DFT results

According to ωB97M-V//ωB97X-D3(BJ), the gas-phase protolysis Ti(CH3)Cl3 + HI → Ti(CH3)Cl2I + HCl has an Eckart tunnelling correction κ for the highest-energy TS at 100 °C of 1.2, an Eckart tunnelling correction κ for the highest-energy TS at 200 °C of 1.1, an Eckart tunnelling correction κ for the highest-energy TS at 300 °C of 1.1 and an Eckart tunnelling correction κ for the highest-energy TS at 400 °C of 1.1.
At the r2SCAN molecular dynamics level, the recoil ejection of Zn from the surface of clean wurtzite ZnO(10-10) surface (Zn atom 0.84 Å below the topmost atom, with 4 Zn-O bonds to the surface, 14.72 eV recoil along the outward surface normal, 1.34 nm² cell, 0 K, single trajectory) shows a normal kinetic energy of the Zn atom at 8.18 fs of 14.11 eV, a normal kinetic energy of the Zn atom at 16.66 fs of 13.21 eV, a normal kinetic energy of the Zn atom at 23.97 fs of 12.11 eV, a normal kinetic energy of the Zn atom at 33.31 fs of 10.13 eV, a normal kinetic energy of the Zn atom at 41.88 fs of 8.20 eV and a normal kinetic energy of the Zn atom at 53.62 fs of 6.00 eV.
According to r2SCAN+rVV10, Hf0.5Zr0.5O2 + 6.25 at.% Mg + 12.5 at.% Ta (cation basis), orthorhombic Pbca, antipolar (zero stress, one Hf13Zr13Ta4Mg2O64 special quasirandom structure (SQS)) (remark: not checked against measurements) has a smallest pseudocubic lattice constant of 4.986 Å, a length of the middle pseudocubic axis of 5.045 Å and a length of the longest pseudocubic cell edge of 5.214 Å.
At the r2SCAN molecular dynamics level, the recoil ejection of W from the surface of clean W(110) surface after addition of 3.5 O/nm² (θ = 0° kick along the outward normal to W, 12.17 eV, anchored by 10 W-W and 1 W-O bonds, 1.15 Å below the highest atom, 0.85 nm² cell, 0 K, single trajectory) shows a magnetic moment from the spin density inside the W's atomic spheres at a simulation time of 15.54 fs of 0.00 Bohr magnetons, a magnetic moment from the spin density inside the W's atomic spheres at a simulation time of 32.35 fs of 1.16 Bohr magnetons, a magnetic moment from the spin density inside the W's atomic spheres at a simulation time of 47.31 fs of 2.20 Bohr magnetons, a magnetic moment from the spin density inside the W's atomic spheres at a simulation time of 68.31 fs of 3.02 Bohr magnetons, a magnetic moment from the spin density inside the W's atomic spheres at a simulation time of 89.31 fs of 3.42 Bohr magnetons and a magnetic moment from the spin density inside the W's atomic spheres at a simulation time of 116.31 fs of 3.72 Bohr magnetons.
According to PBEsol on r2SCAN+rVV10 geometries, a free-standing (-111) slab of monoclinic (P21/c) ZrO2 with 6 cation layers (bare slab, 2 In_Zr + 1 V_O per 44 Å² cell, In in the 2nd cation layer) (remark: the same calculation in r2SCAN+rVV10 missed its lab check; includes a move of the O vacancy to the surface) has an In dopant segregation energy referenced to the mid-film position, negative for favorable segregation of -0.277 eV per In.
At the HSE06 level, Si dangling-bond defect of the Si_2O≡Si type near the interface of Al2O3 on Si(001) (0.6 Å into the Si from interface 1, the upper (001) face of Si against Al2O3, total charge 0, reaction: among the atoms of Si-H + HCl, a step that breaks Si-H and O-H and forms Si-Cl, Al-O and H-H) (remark: one path at one site in one model; the products have a lower arrangement; not checked against measurements) shows a ΔE of the final state (reference: passivated site alone at q = 0 and free HCl) of 0.75 eV.
According to PBEsol, Be interstitial migration in zinc-blende indium phosphide (path: the lowest for long-range travel, charge +2) (remark: a rival form or path lies close; the same calculation in r2SCAN missed its lab check) has a lowest principal value of the elastic dipole difference, saddle point minus orientation-averaged ground state (positive = expansive) of -3.3 eV, a ΔP2 (ΔP1 ≤ ΔP2 ≤ ΔP3), principal values of the saddle-point elastic dipole minus the orientation-averaged ground-state dipole, positive = expansive of -2.5 eV and a largest principal value of the saddle-point elastic dipole tensor relative to the orientationally averaged ground-state dipole tensor (positive for lattice expansion) of 3.3 eV.
At the r²SCAN level, cleavage through a sheet of interstitial H in the (111) plane of Rh (Fm-3m) (5.33 H per nm² or 1 per 3 primitive cells of the plane, neutral cell, cut between atomic planes 2.19 Å apart) (remark: r2SCAN probably overstates the clean faces' magnetism) shows a traction at a rigid opening displacement of 0.25 Å of 26.3 GPa, a traction at a rigid opening displacement of 0.45 Å of 31.0 GPa, a traction at a rigid opening displacement of 0.65 Å of 29.0 GPa, a traction at a rigid opening displacement of 0.9 Å of 23.4 GPa, a traction at a rigid opening displacement of 1.4 Å of 12.5 GPa and a traction at a rigid opening displacement of 2.2 Å of 3.87 GPa.